Simulation summary

Crystal  System  Theory  Remark  Result
amorphous In-Ga-Zn oxide (In:Ga:Zn = 1:1:4)  Zn atom (neighbours O at 1.97, 1.98, 1.99 and 2.01 Å; nearest metal Ga at 2.83 Å; 5.25 Å from the defect) at an O vacancy with one H 2.2 Å away (charge 0; as H on metal; the missing O was bonded to 4 Zn; the metals nearest to the vacant site are Zn at 1.5 Å, Zn at 2.3 Å, Zn at 2.9 Å, Zn at 3.1 Å and Zn at 3.2 Å)  HSE06 on r2SCAN geometries  a learned potential made the glass; it may ionize in a larger cell; this form is never the stable one in HSE06  N_s↑ − N_s↓ in the atom's PAW sphere 0.006 electrons; p-orbital spin population in the atom's PAW sphere 0.004 electrons; net spin of d character in the atom's projector augmented-wave sphere 0.000 electrons
amorphous oxide of In and Ga in the atomic ratio 1:2  O atom (neighbours Ga at 1.90 Å (which has 4 O), In at 2.21 Å (5 O), In at 2.21 Å (6 O), In at 2.44 Å (4 O); 3.49 Å from the defect) at an O vacancy holding one H (charge 0; as H on metal; the missing O was bonded to 1 In and 2 Ga; nearest metals Ga at 1.7 Å, In at 2.1 Å, Ga at 2.4 Å, In at 3.0 Å and Ga at 3.6 Å)  DFT-r2SCAN  a learned potential made the glass; it may ionize in a larger cell; this form is never the stable one in HSE06  N_s↑ − N_s↓ in the atom's PAW sphere 0.013 electrons; p-orbital spin population in the atom's PAW sphere 0.071 electrons
In-Ga-Zn oxide (amorphous, 1:3:6 metal atomic ratio)  O atom (neighbours Ga at 1.85 Å (which has 4 O), Zn at 1.89 Å (2 O), Zn at 1.90 Å (4 O); 3.25 Å from the defect) at an O vacancy with one H 4.0 Å away (charge 0; as H on metal; the missing O was bonded to 1 Ga and 3 Zn; the metals nearest to the vacant site are Zn at 1.6 Å, Zn at 1.7 Å, Zn at 1.8 Å, Zn at 3.5 Å and Zn at 3.5 Å)  HSE06 on r2SCAN geometries  a learned potential made the glass; this form is never the stable one in HSE06  N_s↑ − N_s↓ in the atom's PAW sphere 0.006 electrons; p-orbital spin population in the atom's PAW sphere 0.040 electrons
amorphous InGaZnO4 of low density (5.53 g/cm³)  In atom (neighbours O at 2.09, 2.15, 2.18, 2.20, 2.25 and 2.26 Å; nearest metal Ga at 2.79 Å; 4.91 Å from the defect) at an O vacancy with one H 2.4 Å away (charge 0; as H on metal; the missing O was bonded to 2 In and 1 Zn; the metals nearest to the vacant site are In at 1.9 Å, In at 2.3 Å, Zn at 2.4 Å, In at 3.2 Å and Zn at 3.3 Å)  HSE06 on r2SCAN geometries  a learned potential made the glass; this form is never the stable one in HSE06  N_s↑ − N_s↓ in the atom's PAW sphere 0.003 electrons; p-orbital spin population in the atom's PAW sphere 0.000 electrons; net spin of d character in the atom's projector augmented-wave sphere 0.001 electrons
amorphous In-Zn oxide (In:Zn = 1:1)  H atom (neighbours In at 1.83 Å (which has 4 O), In at 2.13 Å (5 O); nearest O at 2.83 and 2.86 Å) at an O vacancy holding one H (charge 0; as H on metal; the missing O was bonded to 3 In; nearest metals In at 2.0 Å, In at 2.3 Å, Zn at 2.8 Å, In at 2.8 Å and Zn at 3.2 Å)  HSE06 on r2SCAN geometries  a learned potential made the glass; it may ionize in a larger cell; this form is never the stable one in HSE06  N_s↑ − N_s↓ in the atom's PAW sphere 0.008 electrons
amorphous oxide of In and Zn in the atomic ratio 5:1  O atom (neighbours In at 2.14 Å (which has 5 O), In at 2.15 Å (3 O), Zn at 2.19 Å (5 O), In at 2.34 Å (6 O); 3.02 Å from the defect) at an O vacancy holding one H (charge 0; as H on metal; the missing O was bonded to 4 In; nearest metals In at 1.8 Å, In at 2.4 Å, In at 2.7 Å, In at 2.7 Å and Zn at 3.4 Å)  LAK on r2SCAN geometries  a learned potential made the glass; it may ionize in a larger cell; this form is never the stable one in HSE06  N_s↑ − N_s↓ in the atom's PAW sphere 0.004 electrons; p-orbital spin population in the atom's PAW sphere 0.045 electrons
In-Ga-Zn oxide (amorphous, 1:4:1 metal atomic ratio)  H atom (neighbours Ga at 1.64 Å (which has 3 O), In at 2.20 Å (5 O); nearest O at 2.59 and 2.75 Å) at an O vacancy holding one H (charge 0; as H on metal; the missing O was bonded to 1 In and 2 Ga; nearest metals Ga at 1.7 Å, Ga at 1.9 Å, In at 2.4 Å, Ga at 3.4 Å and Zn at 3.5 Å)  HSE06 on r2SCAN geometries  a learned potential made the glass; it may ionize in a larger cell; this form is never the stable one in HSE06  N_s↑ − N_s↓ in the atom's PAW sphere 0.025 electrons
non-crystalline Ga2O3  H atom (neighbours Ga at 1.67 Å (which has 3 O), Ga at 1.97 Å (4 O); nearest O at 2.50 and 2.51 Å) at an O vacancy holding one H (charge 0; as H on metal; the missing O was bonded to 3 Ga; nearest metals Ga at 1.5 Å, Ga at 1.7 Å, Ga at 2.7 Å, Ga at 2.8 Å and Ga at 3.4 Å)  LAK on r2SCAN geometries  a learned potential made the glass; this form is never the stable one in HSE06  N_s↑ − N_s↓ in the atom's PAW sphere 0.038 electrons
amorphous In-Zn oxide (In:Zn = 2:1)  O atom (neighbours In at 2.13 Å (which has 4 O), In at 2.14 Å (5 O), In at 2.19 Å (6 O), In at 2.23 Å (6 O); 3.53 Å from the defect) at an O vacancy holding one H (charge 0; as H on metal; the missing O was bonded to 2 In and 1 Zn; nearest metals In at 2.1 Å, In at 2.2 Å, Zn at 2.8 Å, In at 3.5 Å and Zn at 3.7 Å)  LAK on r2SCAN geometries  a learned potential made the glass; it may ionize in a larger cell; this form is never the stable one in HSE06  N_s↑ − N_s↓ in the atom's PAW sphere 0.006 electrons; p-orbital spin population in the atom's PAW sphere 0.057 electrons
amorphous oxide of Ga and Zn in the atomic ratio 2:1  O atom (neighbours Ga at 1.86 Å (which has 3 O), Zn at 1.92 Å (4 O), Ga at 1.94 Å (5 O); 4.65 Å from the defect) at an O vacancy holding one H (charge 0; as H on metal; the missing O was bonded to 3 Ga; nearest metals Ga at 2.2 Å, Ga at 2.3 Å, Ga at 2.4 Å, Ga at 2.7 Å and Zn at 3.0 Å)  DFT-r2SCAN  a learned potential made the glass; this form is never the stable one in HSE06  N_s↑ − N_s↓ in the atom's PAW sphere 0.008 electrons; p-orbital spin population in the atom's PAW sphere 0.090 electrons
amorphous In-Ga-Zn oxide (In:Ga:Zn = 1:2:1)  O atom (neighbours Ga at 1.93 Å (which has 4 O), Ga at 1.97 Å (4 O), In at 2.34 Å (5 O), In at 2.36 Å (6 O); 3.12 Å from the defect) at an O vacancy holding one H (charge 0; as H on metal; the missing O was bonded to 1 In, 1 Ga and 1 Zn; nearest metals Zn at 1.7 Å, Ga at 2.0 Å, In at 2.6 Å, Ga at 3.1 Å and Ga at 3.3 Å)  DFT-r2SCAN  a learned potential made the glass; it may ionize in a larger cell; this form is never the stable one in HSE06  N_s↑ − N_s↓ in the atom's PAW sphere 0.005 electrons; p-orbital spin population in the atom's PAW sphere 0.037 electrons
amorphous oxide of Ga and Zn in the atomic ratio 1:2  Ga atom (neighbours O at 1.82, 1.83 and 1.84 Å; H at 1.70 Å; nearest metal Zn at 3.03 Å; 1.7 Å from the defect) at an O vacancy holding one H (charge 0; as H on metal; the missing O was bonded to 2 Ga and 1 Zn; nearest metals Zn at 1.6 Å, Ga at 1.9 Å, Ga at 2.1 Å, Zn at 3.1 Å and Zn at 3.5 Å)  LAK on r2SCAN geometries  a learned potential made the glass; this form is never the stable one in HSE06  N_s↑ − N_s↓ in the atom's PAW sphere 0.006 electrons; p-orbital spin population in the atom's PAW sphere 0.009 electrons; net spin of d character in the atom's projector augmented-wave sphere 0.004 electrons
amorphous oxide of In and Zn in the atomic ratio 1:3  In atom (neighbours O at 2.09, 2.09, 2.11, 2.17 and 2.43 Å; nearest metal Zn at 2.83 Å; 4.85 Å from the defect) at an O vacancy holding one H (charge 0; as H on metal; the missing O was bonded to 4 Zn; nearest metals Zn at 1.9 Å, Zn at 2.1 Å, Zn at 2.1 Å, Zn at 2.7 Å and Zn at 3.3 Å)  HSE06 on r2SCAN geometries  a learned potential made the glass; the structure isn't a minimum in HSE06; it may ionize in a larger cell; this form is never the stable one in HSE06  N_s↑ − N_s↓ in the atom's PAW sphere 0.004 electrons; p-orbital spin population in the atom's PAW sphere 0.001 electrons; net spin of d character in the atom's projector augmented-wave sphere 0.000 electrons
amorphous Ga-Zn oxide (Ga:Zn = 1:1)  Ga atom (neighbours O at 1.82, 1.82, 1.86 and 1.91 Å; nearest metal Ga at 2.99 Å; 4.97 Å from the defect) at an O vacancy holding one H (charge 0; as H on metal; the missing O was bonded to 1 Ga and 2 Zn; nearest metals Zn at 1.6 Å, Ga at 1.9 Å, Zn at 1.9 Å, Ga at 3.3 Å and Ga at 3.4 Å)  LAK on r2SCAN geometries  a learned potential made the glass; this form is never the stable one in HSE06  N_s↑ − N_s↓ in the atom's PAW sphere 0.005 electrons; p-orbital spin population in the atom's PAW sphere 0.007 electrons; net spin of d character in the atom's projector augmented-wave sphere 0.002 electrons
In-Ga-Zn oxide (amorphous, 2:1:3 metal atomic ratio)  O atom (neighbours Zn at 1.96 Å (which has 3 O), Zn at 2.01 Å (4 O), In at 2.21 Å (5 O), In at 2.23 Å (5 O); 3.14 Å from the defect) at an O vacancy with one H 3.5 Å away (charge 0; as H on metal; the missing O was bonded to 1 Ga and 3 Zn; the metals nearest to the vacant site are Zn at 1.6 Å, Zn at 2.0 Å, Zn at 2.0 Å, Zn at 2.2 Å and Zn at 3.2 Å)  DFT-r2SCAN  a learned potential made the glass; this form is never the stable one in HSE06  N_s↑ − N_s↓ in the atom's PAW sphere 0.005 electrons; p-orbital spin population in the atom's PAW sphere 0.047 electrons
amorphous In-Ga oxide (In:Ga = 1:1)  O atom (neighbours Ga at 1.96 Å (which has 5 O), Ga at 1.99 Å (4 O), In at 2.31 Å (6 O), In at 2.41 Å (7 O); 2.33 Å from the defect) at an O vacancy with one H 3.1 Å away (charge 0; as H on metal; the missing O was bonded to 1 In and 2 Ga; the metals nearest to the vacant site are Ga at 1.9 Å, Ga at 2.2 Å, In at 2.2 Å, Ga at 2.6 Å and Ga at 3.5 Å)  DFT-r2SCAN  a learned potential made the glass; it may ionize in a larger cell; this form is never the stable one in HSE06  N_s↑ − N_s↓ in the atom's PAW sphere 0.004 electrons; p-orbital spin population in the atom's PAW sphere 0.046 electrons
In-Ga-Zn oxide (amorphous, 5:1:6 metal atomic ratio)  In atom (neighbours O at 2.10, 2.13, 2.17, 2.20 and 2.22 Å; nearest metal Zn at 2.99 Å; 2.16 Å from the defect) at an O vacancy with one H 2.7 Å away (charge 0; as H on metal; the missing O was bonded to 1 In and 3 Zn; the metals nearest to the vacant site are Zn at 1.9 Å, Zn at 2.0 Å, In at 2.2 Å, Zn at 2.2 Å and Zn at 3.1 Å)  HSE06 on r2SCAN geometries  a learned potential made the glass; it may ionize in a larger cell; this form is never the stable one in HSE06  N_s↑ − N_s↓ in the atom's PAW sphere 0.006 electrons; p-orbital spin population in the atom's PAW sphere 0.004 electrons; net spin of d character in the atom's projector augmented-wave sphere 0.002 electrons
In-Ga-Zn oxide (amorphous, 4:2:3 metal atomic ratio)  In atom (neighbours O at 2.07, 2.09, 2.14, 2.24 and 2.28 Å; nearest metal In at 3.23 Å; 2.23 Å from the defect) at an O vacancy with one H 3.5 Å away (charge 0; as H on metal; the missing O was bonded to 1 In, 1 Ga and 2 Zn; the metals nearest to the vacant site are In at 1.7 Å, In at 2.2 Å, In at 2.3 Å, Zn at 2.9 Å and Ga at 3.4 Å)  LAK on r2SCAN geometries  a learned potential made the glass; this form is never the stable one in HSE06  N_s↑ − N_s↓ in the atom's PAW sphere 0.000 electrons; p-orbital spin population in the atom's PAW sphere 0.004 electrons; net spin of d character in the atom's projector augmented-wave sphere 0.007 electrons
amorphous oxide of In and Ga in the atomic ratio 1:5  Ga atom (neighbours O at 1.84, 1.88, 1.94, 1.95 and 2.30 Å; nearest metal Ga at 2.81 Å; 4.32 Å from the defect) at an O vacancy with one H 3.0 Å away (charge 0; as H on metal; the missing O was bonded to 3 Ga; the metals nearest to the vacant site are Ga at 1.6 Å, Ga at 1.8 Å, Ga at 2.2 Å, Ga at 3.5 Å and Ga at 3.5 Å)  LAK on r2SCAN geometries  a learned potential made the glass; this form is never the stable one in HSE06  N_s↑ − N_s↓ in the atom's PAW sphere 0.004 electrons; p-orbital spin population in the atom's PAW sphere 0.003 electrons; net spin of d character in the atom's projector augmented-wave sphere 0.001 electrons
non-crystalline In2O3  In atom (neighbours O at 2.06, 2.14, 2.26, 2.27, 2.32 and 2.40 Å; nearest metal In at 3.19 Å; 5.8 Å from the defect) at an O vacancy holding one H (charge 0; as H on metal; the missing O was bonded to 4 In; nearest metals In at 2.4 Å, In at 2.5 Å, In at 2.5 Å, In at 2.5 Å and In at 2.6 Å)  HSE06 on r2SCAN geometries  a learned potential made the glass; it may ionize in a larger cell; this form is never the stable one in HSE06  N_s↑ − N_s↓ in the atom's PAW sphere 0.003 electrons; p-orbital spin population in the atom's PAW sphere 0.001 electrons; net spin of d character in the atom's projector augmented-wave sphere 0.000 electrons
In-Ga-Zn oxide (amorphous, 1:1:2 metal atomic ratio)  H atom (neighbours Ga at 1.79 Å (which has 3 O), In at 1.92 Å (4 O); nearest O at 2.75 and 2.82 Å) at an O vacancy holding one H (charge 0; as H on metal; the missing O was bonded to 1 In, 1 Ga and 1 Zn; nearest metals In at 2.0 Å, Zn at 2.2 Å, Ga at 2.4 Å, Zn at 3.1 Å and Zn at 3.2 Å)  DFT-r2SCAN  a learned potential made the glass; it may ionize in a larger cell; this form is never the stable one in HSE06  N_s↑ − N_s↓ in the atom's PAW sphere 0.005 electrons
amorphous Ga-Zn oxide (Ga:Zn = 1:5)  O atom (neighbours Ga at 1.81 Å (which has 4 O), Zn at 1.93 Å (3 O), Zn at 1.96 Å (4 O); 2.93 Å from the defect) at an O vacancy (charge +1; the missing O was bonded to 1 Ga and 3 Zn; nearest metals Ga at 1.7 Å, Zn at 2.0 Å, Zn at 2.6 Å, Zn at 2.8 Å and Ga at 3.2 Å)  LAK on r2SCAN geometries  a learned potential made the glass; this form is never the stable one in HSE06  N_s↑ − N_s↓ in the atom's PAW sphere 0.003 electrons; p-orbital spin population in the atom's PAW sphere 0.041 electrons
amorphous oxide of In and Zn in the atomic ratio 1:2  In atom (neighbours O at 2.06, 2.10, 2.12, 2.18 and 2.23 Å; nearest metal Zn at 3.11 Å; 2.41 Å from the defect) at an O vacancy holding one H (charge 0; as H on metal; the missing O was bonded to 1 In and 3 Zn; nearest metals Zn at 2.0 Å, Zn at 2.3 Å, Zn at 2.3 Å, In at 2.4 Å and Zn at 2.7 Å)  DFT-r2SCAN  a learned potential made the glass; it may ionize in a larger cell; this form is never the stable one in HSE06  N_s↑ − N_s↓ in the atom's PAW sphere 0.001 electrons; p-orbital spin population in the atom's PAW sphere 0.000 electrons; net spin of d character in the atom's projector augmented-wave sphere 0.002 electrons
amorphous In-Ga-Zn oxide (In:Ga:Zn = 10:1:1)  In atom (neighbours O at 2.09, 2.10, 2.18, 2.21, 2.26 and 2.51 Å; nearest metal Zn at 2.96 Å; 6.87 Å from the defect) at an O vacancy holding one H (charge 0; as H on metal; the missing O was bonded to 3 In and 1 Ga; nearest metals Ga at 1.8 Å, In at 2.3 Å, In at 2.5 Å, In at 2.8 Å and In at 3.5 Å)  HSE06 on r2SCAN geometries  a learned potential made the glass; it may ionize in a larger cell; this form is never the stable one in HSE06  N_s↑ − N_s↓ in the atom's PAW sphere 0.006 electrons; p-orbital spin population in the atom's PAW sphere 0.004 electrons; net spin of d character in the atom's projector augmented-wave sphere 0.001 electrons